DFT results

Task: estimate the AM05 result for ordered NaBeAs<sub>0.5</sub>P<sub>0.5</sub> in Imma.
Answer: relative permittivity ε<sub>r</sub> (electronic contribution, averaged over directions) 7.947 and directionally averaged long-wavelength refractive index 2.819

Q: What does GGA-PBEsol give for Rb2LaBiTe4 in P2/m?
A: The relative permittivity ε<sub>r</sub> (electronic contribution, averaged over directions) is 8.180 and the directionally averaged long-wavelength refractive index is 2.860.

Task: estimate the r2SCAN+D3(BJ)-ATM result for Cd<sub>2</sub>GeSe<sub>4</sub> in I-42m (+2.4% biaxial strain in (001), no Poisson relaxation).
Answer: relative permittivity ε<sub>r</sub> (electronic contribution, averaged over directions) 6.023 and directionally averaged long-wavelength refractive index 2.454

Q: What does SG4 give for AlGa<sub>2</sub>PAs<sub>2</sub> in I-4m2 (+3% strain along [100], no Poisson relaxation) (remark: doubtful)?
A: The relative permittivity ε<sub>r</sub> (electronic contribution, averaged over directions) is 11.83 and the directionally averaged long-wavelength refractive index is 3.440.

Q: What does r2SCAN+D3(BJ) give for LaBiO2Se in P21/m (-1.5% uniaxial strain along [001])?
A: The relative permittivity ε<sub>r</sub> (electronic contribution, averaged over directions) is 6.493 and the directionally averaged long-wavelength refractive index is 2.548.

Task: estimate the r2SCAN+D4 result for ordered Cs<sub>1.5</sub>K<sub>0.5</sub>AuAs in Pm (remark: doubtful).
Answer: relative permittivity ε<sub>r</sub> (electronic contribution, averaged over directions) 6.336 and directionally averaged long-wavelength refractive index 2.517

Q: What does GGA-PBEsol give for Sr<sub>2</sub>CaSnTe<sub>2</sub>Se<sub>2</sub> in P2/m?
A: The relative permittivity ε<sub>r</sub> (electronic contribution, averaged over directions) is 7.931 and the directionally averaged long-wavelength refractive index is 2.816.

Task: estimate the r²SCAN result for ordered CsBeBr<sub>0.5</sub>Cl<sub>2.5</sub> in Cm.
Answer: relative permittivity ε<sub>r</sub> (electronic contribution, averaged over directions) 2.551 and directionally averaged long-wavelength refractive index 1.597

Task: estimate the GGA-PBEsol result for ordered KTlSe<sub>0.5</sub>S<sub>1.5</sub> in Fmm2.
Answer: relative permittivity ε<sub>r</sub> (electronic contribution, averaged over directions) 6.594 and directionally averaged long-wavelength refractive index 2.568

Q: What does r²SCAN give for CdSiS<sub>3</sub> in R-3?
A: The relative permittivity ε<sub>r</sub> (electronic contribution, averaged over directions) is 7.672 and the directionally averaged long-wavelength refractive index is 2.770.

Task: estimate the GGA-PBEsol result for ordered NaMgSb<sub>0.5</sub>P<sub>0.5</sub> in P4/nmm ((2,2) superlattice) (remark: doubtful).
Answer: relative permittivity ε<sub>r</sub> (electronic contribution, averaged over directions) 8.336, average lattice thermal conductivity at 300 K 1.439 W/m·K, lattice thermal conductivity perpendicular to the c axis at 300 K 1.788 W/m·K, c-axis component of the lattice thermal conductivity tensor at 300 K 0.740 W/m·K, directionally averaged lattice thermal conductivity at 300 K without isotope scattering 1.479 W/m·K and directionally averaged long-wavelength refractive index 2.887

Task: estimate the GGA-PBEsol result for ZnInAlSeS<sub>3</sub> in P1.
Answer: relative permittivity ε<sub>r</sub> (electronic contribution, averaged over directions) 6.195 and directionally averaged long-wavelength refractive index 2.489